Simulation summary

With r²SCANh, we obtain for orthorhombic silver tetrathioarsenate (Pmn21) a computed smallest direct band-gap energy Eg,dir of 1.56 eV, a computed SOC-corrected band gap of 1.55 eV, a mass per unit volume of 4.83 g/cm^3 and an energy relative to competing phases of -7 meV/atom.
With HSE06, we obtain for rhombohedral Cr3TcBe (R3m) a computed smallest direct band-gap energy Eg,dir of 0.38 eV.
Calculations on trigonal CaTm12H4O11F12 (P3m1) with HSE06 (remark: 4f levels left out) yield a computed smallest direct band-gap energy Eg,dir of 2.79 eV and a computed SOC-corrected band gap of 2.39 eV.
With HSE06+D3, we obtain for hexagonal ordered WTe0.5Se1.5 (P-6m2) a computed smallest direct band-gap energy Eg,dir of 1.66 eV, a computed SOC-corrected band gap of 1.17 eV, a mass per unit volume of 9.06 g/cm^3 and an energy relative to competing phases of 83 meV/atom.
With r²SCAN+rVV10, we obtain for tetragonal Na2ZnGeSe4 (I-4) a computed smallest direct band-gap energy Eg,dir of 2.14 eV.
Calculations on orthorhombic Ca2OBr2 (Ibam) with HSE06 yield a computed smallest direct band-gap energy Eg,dir of 5.19 eV.
Calculations on tetragonal Ag2AlBO4 (I-4) with HSE06 yield a computed smallest direct band-gap energy Eg,dir of 2.87 eV and a computed SOC-corrected band gap of 2.44 eV.
With HSE06+D3, we obtain for hexagonal Cs3LiZnGaSb3 (P-6) a computed smallest direct band-gap energy Eg,dir of 1.45 eV, a mass per unit volume of 4.79 g/cm^3 and an energy relative to competing phases of 44 meV/atom.